Calculated properties

Calculations on Cd3Te4Zn [Pm-3m] with PET-OMat-S (machine-learned potential) (remark: without LO-TO splitting) yield a top zone-centre optical mode of 118 cm-1.
With PET-OMat-S (machine-learned potential), we obtain for MnPd8 [I4/mmm] (remark: without LO-TO splitting) a top zone-centre optical mode of 192 cm-1.
Calculations on CaGaPt2Y [Imm2] with MACE-MPA-0 (machine-learned potential) (remark: without LO-TO splitting) yield a top zone-centre optical mode of 201 cm-1.
With DFT-PBEsol, we obtain for AsPZn [P3m1] (remark: without LO-TO splitting) a top zone-centre optical mode of 289 cm-1.
Calculations on IrPt12Ga3 [P4/mmm] with SevenNet-0 (machine-learned potential) (remark: without LO-TO splitting) yield a top zone-centre optical mode of 153 cm-1.
With Stillinger-Weber (force field), we obtain for Cd5Hg2Se2Te5 [R3m] (remark: without LO-TO splitting) a top zone-centre optical mode of 236 cm-1.
Calculations on Co2LuNi [P4/mmm] with PET-OMat-S (machine-learned potential) (remark: without LO-TO splitting) yield a top zone-centre optical mode of 219 cm-1.
Calculations on CuFe2Si [Fm-3m] with DFT-PBEsol (remark: without LO-TO splitting) yield a top zone-centre optical mode of 336 cm-1.
With PET-OMat-S (machine-learned potential), we obtain for FeSn5 [I4/mcm] (remark: without LO-TO splitting) a top zone-centre optical mode of 141 cm-1.
With PET-OMat-S (machine-learned potential), we obtain for Zr8In4GaSn3 [I4/mmm] (remark: without LO-TO splitting) a top zone-centre optical mode of 208 cm-1.
Calculations on Ga5Sn2 [C2/m] with PET-OMAD-S (machine-learned potential) (remark: without LO-TO splitting) yield a top zone-centre optical mode of 146 cm-1.
With DFT-PBEsol, we obtain for B2 AgSc (remark: without LO-TO splitting) a top zone-centre optical mode of 167 cm-1.